Computed values

Calculations on a Pb4(CO3)I6·H2O(001) slab [P2_1/m, no. 11] with HSE06, with the vacuum from r2SCAN+rVV10 yield a HSE06 ionization potential of 5.87 eV and an E_vac − EC (HSE06) of 3.01 eV.